Simulation summary

| compound | space group | case | observed | method | result |
|---|---|---|---|---|---|
| La<sub>2</sub>NP | R-3m | -1.5% biaxial strain in the (0001) plane | - | vdW-DF2 | strain-induced change in total energy 5.811 meV/atom; average in-plane stress (tensile positive) -2.525 GPa |
| Pb<sub>2</sub>RuNbO<sub>6</sub> | P4/mbm | - | - | MACE-MPA-0 (machine-learned potential) | E<sub>form</sub> -1.68 eV atom⁻¹ |
| ordered Zr<sub>0.5</sub>Hf<sub>0.5</sub>S<sub>2</sub> | P4/mmm | - | - | SevenNet-0 (machine-learned potential) | E<sub>form</sub> -1.38 eV atom⁻¹ |
| Hf5NbC6 | C2/m | -2% biaxial strain in the (001) plane | - | r²SCAN | density of states within about 0.4 eV of the Fermi energy 0.162 states/eV per atom; average in-plane stress (tensile positive) -12.87 GPa |
| CoAuIn<sub>2</sub> | Cmmm | - | - | PBE | first-shell Au bond distance (max.) 2.867 Å |
| MgO | P63mc | - | MgO (cubic, Fm-3m): Young's modulus 320 GPa; MgO (periclase, Fm-3m): shear modulus 129.4 GPa | rigid-ion Morse (force field) | Voigt–Reuss–Hill shear modulus 30.59 GPa; Hill Young's modulus E<sub>H</sub> 84.66 GPa; single-crystal elastic constant C11 165.8 GPa; single-crystal elastic constant C12 115.6 GPa; single-crystal elastic constant C13 87.58 GPa; single-crystal elastic constant C33 181.2 GPa |
| NbIr<sub>3</sub> | Pm-3m | at 7.5 GPa | - | PBEsol | theoretical band-gap energy 0.00 eV |
| CuPt-ordered GaP<sub>0.5</sub>As<sub>0.5</sub> | - | - | - | PBEsol | single-crystal elastic constant C33 159.2 GPa; single-crystal elastic constant C44 42.46 GPa; ν (Hill average) 0.241; Vickers hardness predicted by an empirical model 7.254 GPa; polycrystalline P-wave velocity 5.432 km/s; transverse acoustic velocity v<sub>T</sub> in polycrystalline form 3.173 km/s |
| ordered Mg<sub>0.5</sub>Zn<sub>0.5</sub>Te | P3m1 | - | - | LDA+U | theoretical E<sub>g</sub> (direct) 1.218 eV |
| MgZnPI | - | sheet, +3% uniaxial strain in its plane, at right angles to a shortest lattice vector | - | LDA | strain-induced change in total energy 5.521 meV/atom; uniaxial stress (tension positive) 1.740 N/m |
| ordered Si<sub>2.5</sub>Sn<sub>0.5</sub>C<sub>2</sub> | R3m | - | - | GFN1-xTB (tight binding) | min. optical phonon freq. at Γ (imag. as negative) 72.60 1/cm |
| In6P5As | P3m1 | - | - | PET-MAD-S 1.6 (machine-learned potential) | single-crystal elastic constant C44 25.21 GPa; ν (Hill average) 0.303; Vickers hardness predicted by an empirical model 4.335 GPa; polycrystalline P-wave velocity 4.570 km/s; transverse acoustic velocity v<sub>T</sub> in polycrystalline form 2.430 km/s; Debye characteristic temperature from elastic data 272.4 K |